orthorhombic HgCdTe2 (Pmn21, #31), N_Te defect, at (0, 0.42, 0.87), Wyckoff 2a by HSE06 → ε(0/-) − Ev 0.04 eV, Ec − ε(0/-) 0.68 eV
half-Heusler ScPtSb, Ge_Sb defect, at the allowed chemical potentials that minimize its formation energy by r²SCAN with HSE06 band edges → defect formation energy E^f for a mid-gap Fermi level -0.38 eV
orthorhombic Ba4Nb14O23(110) surface (Cmmm, #65), outermost layer O, subsurface NbO and NbO by r2SCAN → work function 3.7 eV
orthorhombic Pr2AuP3(001) surface (Pnma, #62), outermost layer Pr, subsurface 2 P by r2SCAN → Δz of surface Pr (positive away from the slab center) -0.81 Å
cubic HfTi7N8 (Fm-3m, #225), isolated Au impurity by r2SCAN (remark: it replaces N) → enthalpy of solution at saturation 4.62 eV, solute misfit volume 16.5 Å³ per solute atom
wurtzite CdTe, Sb_Te defect by r²SCAN+rVV10 with HSE06 band edges (remark: further charges may be stable) → unpaired electron number in the q = 0 state 1, unpaired electron number in the q = -1 state 0.00
orthorhombic LiWSbO6(110) surface (Pbcn, #60), outermost layer LiO, subsurface O, from the bulk band edges by HSE06 → EA 4.4 eV
monoclinic Sn2P2Se6 (P21/c, #14), Sb_Se defect, atomic position 4e: 0.29, 0.7, 0.96 by r²SCAN+rVV10 with HSE06 band edges (remark: further charges may be stable) → ε(3+/-) − Ev 0.56 eV, Ec − ε(3+/-) 1.15 eV
half-Heusler MgNiBi (F-43m) by r2SCAN → volume per atom 20 Å3/atom
monoclinic HfTi5C5(001) surface (C2/m, #12), outermost layer half a plane of Ti, subsurface TiC by r2SCAN → work function 3.1 eV
tetragonal Ba3SiO5 (I4/mcm, #140), H_i defect by HSE06 → ε(+/-) − Ev 3.53 eV, Ec − ε(+/-) 1.48 eV
triclinic Ca4ZrN4(01-1) surface (P-1, #2), outermost layer Ca, subsurface N and Ca, from the bulk band edges by HSE06 → EA 0.7 eV
cubic SrPdSi(100) surface (P213, #198), outermost layer Si, subsurface Sr by r2SCAN → isotropic part of the surface stress tensor (positive for tension) 0.7 N/m
AlB2-type YB2, dilute O_B defect by r2SCAN → enthalpy of solution at saturation 3.54 eV, solute misfit volume 1.8 Å³ per solute atom, strongest solute–vacancy binding energy among neighboring sites 1.36 eV
hexagonal LaIr3B2(10-11) surface (P6/mmm, #191), outermost layer half a plane of Ir, subsurface B by r2SCAN → γ_surf 1.5 J/m²
tetragonal La10S19(101) surface (P42/n, #86), outermost layer S (out of LaS), subsurface half a plane of S, La (out of LaS) and LaS by r2SCAN → γ_surf 0.7 J/m²
orthorhombic NiSeO3(110) surface (Pnma, #62), outermost layer half a plane of Se2O2, subsurface O, from the bulk band edges by r²SCAN+U → EA 3.5 eV
AgMn(PO4)2 (C2/m), (10-1) surface, ending in O over O and 2 O by r2SCAN → γ_surf 0.7 J/m²
orthorhombic GaAl3N4 (Pmn21, #31), V_N defect, 4b position, fractional coordinates 0.24, 0.66, 0.38, optimal growth conditions for forming the defect by r²SCAN with HSE06 band edges → defect formation energy at the valence band maximum (q = +3) -1.13 eV, defect formation energy at the valence band maximum (q = +2) -0.40 eV, defect formation energy at the valence band maximum (q = +1) 0.48 eV, defect formation energy at the valence band maximum (q = 0) 4.38 eV, defect formation energy at the valence band maximum (q = -1) 8.84 eV, defect formation energy at the valence band maximum (q = -2) 13.93 eV
rhombohedral LaH2I (R-3m, #166) by r²SCAN+rVV10 → first-neighbor distance r(La–H) 2.38 Å, first-neighbor distance r(H–I) 3.24 Å
orthorhombic BiInS3 (Pnma, #62), N_S defect, Wyck. 4c, x/a = 0.31, y/b = 0.25, z/c = 0.71 by r²SCAN+rVV10 with HSE06 band edges → E_ZPL (electron capture, initial charge 0) 1.39 eV, lattice reorganization energy λ (e⁻ capture, initial q = 0) 0.60 eV, mean phonon energy of the q → q − 1 electron-capture transition with q = 0 22 meV, Huang–Rhys factor S (lower bound, electron capture, q = 0) 26.6, classical electron capture barrier for charge state 0 0.26 eV, emission peak energy for radiative electron capture in charge state 0 0.79 eV
tetradymite-type Bi2Te2Se, Se_Bi defect by HSE06 → ε(+/0) − Ev 0.26 eV, Ec − ε(+/0) 0.45 eV, ε(0/-) − Ev 0.46 eV, Ec − ε(0/-) 0.25 eV
skutterudite IrP3 (Im-3), interstitial H, in the growth that favours it most by r²SCAN with HSE06 band edges → defect formation energy E^f for a mid-gap Fermi level 1.20 eV
tetragonal Rb2Cu2TiS4 (P42/mcm, #132), F_S defect, at the allowed chemical potentials that minimize its formation energy by r²SCAN with HSE06 band edges (remark: further charges may be stable) → defect formation energy at the valence band maximum (q = +1) -0.03 eV, defect formation energy at the valence band maximum (q = 0) 1.54 eV, defect formation energy at the valence band maximum (q = -1) 4.84 eV